| compound | case | functional | remark | shortest bond from adsorbate P to surface W [Å] |
|---|---|---|---|---|
| PH₃ on p(2×1)-O/W(110), 0.5 ML O in threefold hollows | undissociated, 0.88 molecules/nm² | vdW-DF2 | at best metastable, as a reacted form is lower in r2SCAN+rVV10 | 2.60 |